Computed values

Crystal, System, Functional, Remark, Result
"Hf(NEtMe)4 adsorbed on W(110), with half a layer of O in threefold hollows (2×1)", "coverage 0.59 per nm², intact", vdW-DF2, "partly dissociated, with a bond stretched by over 18%; at best metastable, as a reacted form is lower in r2SCAN+rVV10", shortest Hf(adsorbate)-O(surface) bond length 2.32 Å
Hf(OiPr)4 adsorbed on α-cristobalite SiO2(101) with 4.9 single silanols per nm², "coverage 0.61 per nm², intact", r2SCAN+rVV10, "at best metastable, as a reacted form is lower in r2SCAN+rVV10", "shortest Hf(adsorbate)-O(surface) bond length 2.38 Å; closest H···O hydrogen-bonding contact, surface O-H as donor 1.63 Å; largest Δd(Hf-O) on adsorption 0.099 Å; largest Δd(C-O) on adsorption 0.029 Å"
"HfI₄ on Ru(0001) precovered with 0.25 ML O in hcp sites, (2×2) cell", "molecular adsorbate, areal density 0.99 nm⁻²", vdW-DF2, "partly dissociated, with a bond stretched by over 18%; a bond of the surface opens", shortest Hf(adsorbate)-O(surface) bond length 1.93 Å
"HfI4 adsorbed on TiN(111), with a full layer of O in the places of the next N, and H on one O in three", "coverage 1.08 per nm², intact", vdW-DF2, an idealized termination, shortest Hf(adsorbate)-O(surface) bond length 2.08 Å